Simulation summary

We ran r²SCAN+U on MgMnB2O5 (space group P-1) (for T = 300 K) and found that its lattice thermal conductivity (a) is 6.2 W/(m K), its lattice thermal conductivity (b) is 5.0 W/(m K) and its lattice thermal conductivity (c) is 4.5 W/(m K).